Simulation summary

Compound	Symmetry	System	Functional	Strain energy per atom [meV atom⁻¹]	Uniaxial normal stress (compression negative) [GPa]
anatase TiO2	I41/amd, tetragonal	-1.5% uniaxial strain along [100], other dimensions held	MACE-MPA-0 (machine-learned potential)	2.448	-4.492